First-principles data

orthorhombic CdSnAsSb (I2<sub>1</sub>2<sub>1</sub>2<sub>1</sub>), neutral Cd on the Sb site, 32-atom cell, from the pure elements / PET-OMat-S (machine-learned potential) / ΔE<sub>f</sub>: 0.8 eV
Na2Ga2O2SSe (Pm), Pb substituting for Na (4-fold site), 1 in 8 / r2SCAN / cell length a: 5.688 Å / cell length b: 3.725 Å / c-axis lattice parameter: 7.456 Å / mean distance between the dopant and its 2 nearest neighbours: 2.865 Å / volume change per atom: 3.293 %